DFT results

When AuTlI4 (C2/m, monoclinic) is calculated with r²SCAN, the optical transition energy (median) is 3.202 eV. We ran r²SCAN on BiNbO4 (Cmcm) and found that its optical transition energy (median) is 7.248 eV. When Pb2HgSn3S6 (C2/m, monoclinic) is calculated with GGA-PBEsol, the optical transition energy (median) is 2.179 eV. We ran HSE06+BSE on CsMgZn3As3 (Pmm2, orthorhombic) (on the lattice of CsCdZn3As3) and found that its optical transition energy (median) is 3.719 eV. When CaBF5 (Pmn2_1, orthorhombic) is calculated with GGA-PBEsol, the optical transition energy (median) is 16.04 eV. When B3 MgSe (-3% biaxial strain in the (001) plane) is calculated with mTASK, the optical transition energy (median) is 9.363 eV. We ran r²SCAN on RbMgBiCl6 (P312) (at 3 GPa) and found that its optical transition energy (median) is 9.179 eV. We ran r²SCAN on Ba2ZnWO6 (Fm-3m) and found that its optical transition energy (median) is 8.430 eV. We ran GGA-PBEsol on CdZn3O4 (R-3m) (+2% biaxial strain in the (0001) plane, other dimensions held) and found that its optical transition energy (median) is 5.920 eV, its E_strained − E_unstrained is 9.347 meV per atom and its average in-plane stress (tensile positive) is 7.152 GPa. When InWN3 (Pmc2_1, orthorhombic) (+2% biaxial strain in the (001) plane) is calculated with AK13, the optical transition energy (median) is 4.133 eV. When ordered RbTe0.75Se0.25 (Pm, monoclinic) (on the lattice of Cs4Te3Se) is calculated with r²SCAN, the optical transition energy (median) is 5.063 eV. When Ge2TeS3 (C2) (+1% uniaxial strain along [010]) is calculated with GGA-PBEsol, the optical transition energy (median) is 4.504 eV, the E_strained − E_unstrained is 0.072 meV per atom and the axial stress under uniaxial loading (tensile positive) is 0.197 GPa. We ran GGA-PBEsol on Ca3In2O6 (I4/mmm, tetragonal) (at 6 GPa) and found that its optical transition energy (median) is 7.223 eV. We ran r²SCAN on YGeTaO6 (P312) and found that its optical transition energy (median) is 9.461 eV. We ran GGA-PBEsol on Cs2Ca2PAs (P4mm) and found that its optical transition energy (median) is 3.726 eV and its orientationally averaged effective hole mass (harmonic average) is 0.986 m0. We ran MS2 on SrCuSeF (P4/nmm, tetragonal) (-0.75% biaxial strain in the (001) plane) and found that its optical transition energy (median) is 5.812 eV. When La2PbHfO6 (R3, rhombohedral) is calculated with r²SCAN, the optical transition energy (median) is 7.573 eV. When SrSnO3 (P4/mbm, tetragonal) (on the lattice of CaSnO3) is calculated with GGA-PBEsol, the optical transition energy (median) is 9.078 eV. When gamma-Ge3N4 (Fd-3m) (-0.8% biaxial strain in the (110) plane) is calculated with r²SCAN, the optical transition energy (median) is 8.546 eV, the E_strained − E_unstrained is 2.662 meV per atom and the average in-plane stress (tensile positive) is -4.862 GPa. We ran AK13 on PbGe2SSe2 (Imm2, orthorhombic) (at 6 GPa) and found that its optical transition energy (median) is 2.527 eV. We ran r²SCAN+rVV10 on Mg2Ge3ZnO6 (Pm, monoclinic) (on the lattice of Mg2Sn3ZnO6) and found that its optical transition energy (median) is 5.940 eV. We ran GGA-PBEsol on BiF3 (P6_3/mmc, hexagonal) (at 10 GPa) and found that its optical transition energy (median) is 7.929 eV. When Ge3Cl2Br4 (P-3m1, trigonal) is calculated with LDA, the optical transition energy (median) is 4.901 eV. When Ba2CuInO3S (P4/nmm, tetragonal) (+4.5% shear strain between [110] and [001]) is calculated with GGA-PBEsol, the optical transition energy (median) is 5.857 eV and the shear component of the stress tensor is 1.995 GPa. We ran r²SCAN+rVV10 on CsInBiH (P3m1, trigonal) and found that its optical transition energy (median) is 2.548 eV. When Ba2GeS3 (C2/c) is calculated with GGA-PBEsol, the optical transition energy (median) is 4.473 eV. When LiSeAsS (Cm, monoclinic) (+1% biaxial strain in the (100) plane) is calculated with r²SCAN, the optical transition energy (median) is 1.385 eV. We ran HSE06+BSE on BeHg3S4 (P-43m, cubic) (at 0.5 GPa) and found that its optical transition energy (median) is 4.463 eV. We ran HSE06 on LiAlSe2 (Pmm2, orthorhombic) and found that its optical transition energy (median) is 7.477 eV and its relative energy E_rel (reference: I-42d ordering) is 22.31 meV per atom. We ran LAK on GeTiO3 (P4mm, tetragonal) (on the lattice of GeZrO3) and found that its optical transition energy (median) is 6.388 eV. We ran r²SCAN on RuAg2O2F4 (C2/m) and found that its optical transition energy (median) is 1.918 eV. We ran GGA-PBEsol on BeCaO2 (I-42d, tetragonal) (+0.5% biaxial strain in the (001) plane) and found that its optical transition energy (median) is 9.188 eV, its E_strained − E_unstrained is 0.350 meV per atom and its average in-plane stress (tensile positive) is 1.218 GPa.